Computed values

formula & space group & functional & ΔE$_{f}$ [eV atom⁻¹] \\
\hline
Ga$_{3}$CuNi$_{4}$ & Im$\bar{3}$m & r²SCAN & -0.29 \\